First-principles data

Zr5TiZn6 in Cmmm, neutral Zr vacancy (site 3 of 3), 36-atom cell, from the pure elements by DFT-PBEsol → formation energy 2.05 eV
In6GaAs2Sb5 in Cm, neutral Sb-on-As antisite (next to 1 Ga and 3 In), 42-atom cell, from the pure elements by DFT (LDA) (remark: doubtful: it includes the strain energy of another functional's geometry) → formation energy 0.14 eV